First-principles data

Within PBE+D3(BJ), Ga substituting for Ge (next to 3 Ge and 1 Si) in Ge5SiC2 (space group P3m1) (1 in 20) is found to have a density of states within about 0.4 eV of the Fermi energy of 0.149 states/eV per atom.
A neutral single vacancy in 2H-gold (36-atom cell) was studied in DFT-PBEsol, where its density of states within about 0.4 eV of the Fermi energy equals 0.251 states/eV per atom.
Within DFT (LDA), WTi<sub>4</sub>C<sub>5</sub> (space group R-3m) is found to have a density of states within about 0.4 eV of the Fermi energy of 0.261 states/eV per atom.
Within DFT (r2SCAN), W substituting for Mo (site 1 of 2) in TaNbMo2P4 (space group Amm2) (1 in 6) is found to have a density of states within about 0.4 eV of the Fermi energy of 0.411 states/eV per atom.
Within revTPSS, Bi<sub>2</sub>Se (space group P-3m1) (remark: doubtful) is found to have a density of states within about 0.4 eV of the Fermi energy of 0.539 states/eV per atom.
Within r2SCAN+rVV10, substitutional copper on the gallium site in B2 CoGa (1 in 16) is found to have a density of states within about 0.4 eV of the Fermi energy of 0.500 states/eV per atom.
Within DFT-PBE, the neutral tungsten vacancy (site 1 of 2) in Nb<sub>3</sub>W<sub>2</sub>C<sub>2</sub>N<sub>3</sub> (space group P3m1) (40-atom cell) is found to have a density of states within about 0.4 eV of the Fermi energy of 0.274 states/eV per atom.
Within DFT (r2SCAN), Ta2Mo2CN3 (space group P3m1) is found to have a density of states within about 0.4 eV of the Fermi energy of 0.353 states/eV per atom.
Co<sub>2</sub>Pd (space group P-3m1) was studied in DFT-PBEsol, where its density of states within about 0.4 eV of the Fermi energy equals 1.041 states/eV per atom, its DOS spin polarization near E<sub>F</sub> equals -62.29 % and its largest on-site spin moment equals 1.829 μ_B.
Substitutional selenium on the sulfur site (site 4 of 4) in 6R-tantalum disulfide (1 in 16) was studied in optB88-vdW, where its density of states within about 0.4 eV of the Fermi energy equals 0.497 states/eV per atom.
Substitutional iron on the nickel site in normal spinel nickel aluminate (1 in 4) was studied in DFT-PBE (remark: doubtful), where its density of states within about 0.4 eV of the Fermi energy equals 0.435 states/eV per atom and its DOS spin polarization near E<sub>F</sub> equals -99.99 %.
Within rSCAN, Ir<sub>2</sub>PdCuB<sub>2</sub> (space group Cc) is found to have a density of states within about 0.4 eV of the Fermi energy of 0.340 states/eV per atom.
Substitutional oxygen on the carbon site in TaMoC<sub>2</sub> (space group P-6m2) (1 in 24) was studied in DFT (LDA), where its density of states within about 0.4 eV of the Fermi energy equals 0.454 states/eV per atom.
Within GFN1-xTB (tight binding), the neutral selenium vacancy in TiMoS<sub>2</sub>Se<sub>2</sub> (space group P-6m2) (24-atom cell) (remark: doubtful: it relaxed to a cell whose proportions differ from the given one's by over 8%) is found to have a density of states within about 0.4 eV of the Fermi energy of 0.490 states/eV per atom.
Substitutional niobium on the tantalum site (6-fold site) in TaMoN<sub>2</sub> (space group P-6) (16.7% Nb) was studied in rSCAN, where its density of states within about 0.4 eV of the Fermi energy equals 0.498 states/eV per atom.
Platinum at a substitutional site in copper (space group Fm-3m) (1 in 27) was studied in DFT-PBE, where its density of states within about 0.4 eV of the Fermi energy equals 0.280 states/eV per atom.
Y<sub>3</sub>Pt<sub>4</sub> (space group R-3) was studied in DFT (r2SCAN), where its density of states within about 0.4 eV of the Fermi energy equals 0.391 states/eV per atom.
Substitutional scandium on the niobium site in NbMoSe<sub>3</sub>Te (space group P3m1) (1 in 4) was studied in DFT-PBEsol (remark: doubtful: the average over energy may be far from the value at the Fermi level itself, and can even change the other way), where its density of states within about 0.4 eV of the Fermi energy equals 0.377 states/eV per atom.
Within DFT-PBEsol, the neutral aluminum vacancy (12-fold site) in La<sub>3</sub>Al<sub>11</sub> (space group C2/m) (28-atom cell) is found to have a density of states within about 0.4 eV of the Fermi energy of 0.351 states/eV per atom.
Within r2SCAN+rVV10, NiRhAs<sub>2</sub>Se<sub>6</sub> (space group C2) is found to have a density of states within about 0.4 eV of the Fermi energy of 0.458 states/eV per atom.
Within DFT (r2SCAN), RuCo<sub>2</sub>NiSi<sub>8</sub> (space group P4/mmm) is found to have a density of states within about 0.4 eV of the Fermi energy of 0.333 states/eV per atom.
The neutral iron vacancy in FePdSi<sub>4</sub> (space group R-3m) (24-atom cell) was studied in WC, where its density of states within about 0.4 eV of the Fermi energy equals 0.372 states/eV per atom.
Substitutional tin on the gallium site (next to 1 As and 3 Sb) in Ga<sub>3</sub>AsSb<sub>2</sub> (space group P3m1) (1 in 12) was studied in revPBE, where its density of states within about 0.4 eV of the Fermi energy equals 0.119 states/eV per atom.
Mn substituting for Fe (site 4 of 6) in Fe9CoPt2 (space group P2/m) (5.56% Mn) was studied in DFT-PBEsol, where its density of states within about 0.4 eV of the Fermi energy equals 0.833 states/eV per atom, its DOS spin polarization near E<sub>F</sub> equals -32.66 %, its cell spin magnetic moment equals 54.03 μ_B and its largest on-site spin moment equals 3.060 μ_B.